Na2ThF6 (P-62m) was studied in SevenNet-0 (machine-learned potential), where its heat of formation equals -3.53 eV atom⁻¹.

Within MACE-MPA-0 (machine-learned potential), Al₂B₃N₅ (Cm) is found to have a heat of formation of -1.10 eV atom⁻¹.

Within optB88-vdW, Zr₂HfN₃ (Immm) (remark: doubtful: it includes the strain energy of another functional's geometry) is found to have a heat of formation of -1.97 eV atom⁻¹.

Within DFT-PBE, MgCdGe₂O₆ (R3) is found to have a heat of formation of -1.75 eV atom⁻¹.

BeCdSSe (R3m) was studied in PET-MAD-S 1.6+D3(BJ) (machine-learned potential), where its heat of formation equals -0.87 eV atom⁻¹.

Within AM05, copper antimony disulfide (CuSbS₂) (R3m) (remark: doubtful: it includes the strain energy of another functional's geometry) is found to have a heat of formation of 0.01 eV atom⁻¹. When CuSbS2 (Pnma) is measured, the formation enthalpy is -0.308 eV/atom (298 K, EMF).

Within DFT-PBE, VPt₂Si₃ (Pmc2₁) is found to have a heat of formation of -0.62 eV atom⁻¹.

Within MACE-MPA-0 (machine-learned potential), YScBN₃ (Imm2) is found to have a heat of formation of -0.88 eV atom⁻¹.